{"formula": "Sr2CaSbBrCl2", "sg": "P4/mmm, tetragonal", "xc": "HSE", "calculated E_g [eV]": 2.3}